Simulation summary

| formula | space group | case | functional | lowest zone-centre optic mode frequency (negative when imaginary) [cm-1] |
|---|---|---|---|---|
| Al2GaAs3 | P3m1, trigonal | - | GFN1-xTB (tight binding) | 43.25 |
| Ga2InN3 | I-4m2, tetragonal | +2% equibiaxial strain in (001), other strain components zero | DFT-PBEsol | 124.8 |
| 2H-AgInO2 | P63/mmc | -3% biaxial strain in the (0001) plane, other dimensions held | DFT-PBE | 18.03 |
| GaInN2 | P3m1, trigonal | (10-10)-plane biaxial strain: -1% | DFT-PBEsol | 102.7 |
| ZnSnSe2 | R-3m, rhombohedral | - | MACE-MPA-0 (machine-learned potential) | 13.06 |
| Pt6FeMn | P4/mmm, tetragonal | - | PET-OMat-S (machine-learned potential) | 75.82 |
| wurtzite GaAs | - | - | GFN1-xTB (tight binding) | 46.75 |
| CdNaP | P63mc, hexagonal | - | DFT (LDA) | 31.83 |
| Ru2IrCuAl2 | P4/mmm | - | SevenNet-0 (machine-learned potential) | 69.56 |
| GaCuPCl | R3m, rhombohedral | +4.5% strain along [0001], no Poisson relaxation | PET-MAD-S 1.6 (machine-learned potential) | 34.92 |
| PtCuAl3 | P3m1 | -1% biaxial strain in the (0001) plane | DFT-PBE | 112.7 |
| MoW2 | P-3m1, trigonal | (0001)-plane biaxial strain: +1.5% | PET-MAD-S 1.6 (machine-learned potential) | 154.0 |
| GaInTe2 | I222, orthorhombic | (001)-plane biaxial strain: -4.5% | PET-MAD-S 1.6 (machine-learned potential) | -41.53 |
| NaGaF4 | R-3m | - | DFT (LDA) | 111.5 |
| Al2NiRh | P4/mmm, tetragonal | - | MACE-MPA-0 (machine-learned potential) | 130.0 |
| Ca6SnGeO2 | P4/mmm | - | PBE+D3(BJ) | 54.26 |
| TiZrS4 | P-3m1, trigonal | (0001)-plane biaxial strain: +2% | SevenNet-0+D3(BJ) (machine-learned potential) | 31.75 |
| GeSi4C5 | P3m1, trigonal | - | GFN1-xTB (tight binding) | 117.0 |
| NbYBa2O6 | Fm-3m, cubic | [111] axis strained uniaxially by -1.5% | MACE-MPA-0 (machine-learned potential) | -98.89 |
| In2GeSnO7 | Cm | - | DFT-PBE | 76.73 |
| InGa3Sb4 | Amm2 | - | DFT-PBE | 34.08 |
| AlCuPt | F-43m, cubic | - | PET-OMat-S (machine-learned potential) | 177.9 |
| RbKAl2F8 | Cmmm | - | rVV10 | -39.65 |
| GeSi5 | Imm2, orthorhombic | at p = 4 GPa | DFT (LDA) | 112.7 |
| CdCl2 | - | two-dimensional (2D) nanosheet | SevenNet-0+D3(BJ) (machine-learned potential) | 111.0 |
| Ti3CN2 | C2/m, monoclinic | - | GFN1-xTB (tight binding) | 117.8 |
| hcp Co | P63/mmc, hexagonal | - | DFT-PBEsol | 161.8 |
| AuNaTe | P63/mmc, hexagonal | [0001] axis strained uniaxially by +0.5% | DFT-PBE | 13.46 |
| LiKTe2 | P63/mmc, hexagonal | at p = 2 GPa | DFT-PBE | -40.08 |
| ZnMg4O5 | R-3m, rhombohedral | - | SevenNet-0 (machine-learned potential) | 100.9 |
| 1T-HfSe2 | P-3m1 | -1.5% uniaxial strain along [11-20], other dimensions held | rev-vdW-DF2 | 98.14 |
| Hf4Zr3Mn | Pmm2 | - | MACE-MPA-0 (machine-learned potential) | 37.04 |